Calculated properties

Task: estimate the r²SCAN result for an N dangling bond (backed by three Ga) near the interface of SiO2 on the polar faces of GaN (interface 2 (SiO2 on N-polar GaN(000-1)), 1.0 Å into the GaN) (remark: one site in one model; the same calculation in HSE06 failed its lab check on Si and SiC).
Answer: defect transition level (0/-1) above EV of GaN 1.17 eV

Q: What does HISS give for V_N near the Al2O3/GaN(0001) interface (6.1 Å into the GaN from interface 2 (N-face (000-1) GaN against Al2O3), site bonded to 4 Ga) (remark: one site in one model; the same calculation in HSE06 missed its lab check)?
A: The defect transition level (+1/0) above EV of GaN is 3.55 eV and the defect transition level (0/-1) above EV of GaN is 3.61 eV.

Q: What does HSE give for interstitial H near the pseudomorphic Al0.25Ga0.75N/GaN(0001) interface (in GaN, 2.5 Å from interface 2 on its N face (000-1) facing Al0.25Ga0.75N, relaxed with 1 N bond(s) at charge +1 and 3 Ga bond(s) at charge -1) (remark: one site in one model; one charge is only metastable; this method missed its lab check)?
A: The defect transition level (+1/0) above EV of GaN is 3.72 eV, the E_CBM(GaN) − ε(+1/0) is -0.51 eV, the defect transition level (+1/0) above EV of Al0.25Ga0.75N is 3.91 eV and the E_CBM(Al0.25Ga0.75N) − ε(+1/0) is -0.20 eV.

Q: What does HISS give for interstitial H at the interfaces of Si3N4 on both polar surfaces of GaN (in amorphous Si3N4, 1.8 Å from interface 2 with N-face GaN(000-1), bonded to 1 N in charge state +1 and to 1 Si in charge state -1) (remark: one site in one model; one charge is only metastable; the H stays a proton, with its electrons on the stack's own atoms; the same calculation in HSE06 missed its lab check)?
A: The defect transition level (+1/0) above EV of GaN is 4.29 eV.